With r2SCAN with HSE06 band edges, we obtain for interstitial silicon (Si_i) in GaInZnO4 (space group R3m, #160) (dopant-favourable growth limit, μ_Si − μ_Si(elemental) = -3.15 eV) (remark: a lower state may be missing; not checked against measurements) a formation energy in the +2 charge state with the Fermi level at the valence band maximum of -1.50 eV.

Calculations on a surface O atom (bonded to H and Si; accepting an H bond from O, donating an H bond to O; 0.3 Å below the surface's top heavy atom; one of 14 alike) of (0001) face of low quartz (α-SiO2), terminated by geminal silanols at 9.7 per nm² with r2SCAN+rVV10 yield a d_O-H of 0.98 Å, a d_O-Si of 1.62 Å, a H···A distance as acceptor A in O–H···A of 2.03 Å and a H-to-acceptor separation in the H bond donated to oxygen of 1.80 Å.